First-principles data

stannite Cu2ZnGeSe4 [I-42m], (111) surface by r²SCAN => E_surf 0.49 J/m^2
β-Al2Ca3N4 by r²SCAN => formation energy from the elements -1.33 eV/atom